CaScSe₂ in #123 by r²SCAN => energy of formation -1.99 eV per atom
CdBeSSe in Cm by DD-RSH-CAM => calculated smallest direct gap 2.940 eV
CaMg₂CdO₄ in #65, +3% (001) biaxial strain by r²SCAN => longest distance from Mg to its first shell of neighbours 2.337 Å, strain normal to the (001) plane -1.749 %
Cd₂HgSeTe₂ in #1 by LDA => volume 31.6 Å³ per atom
ScAgZn₂ in #225 by rSCAN => energy of formation -0.29 eV per atom
PdAuSn in #107 by optB88-vdW (remark: doubtful) => mean Fermi velocity 8.939 10⁵ m/s
Rh3Cu6InSn2 in C2/m, +1.5% shear strain between [010] and [100] by HSE06 => calculated band gap 0.00 eV
L12 TaIr₃ in #221, external pressure of 8 GPa by HISS => calculated band gap 0.00 eV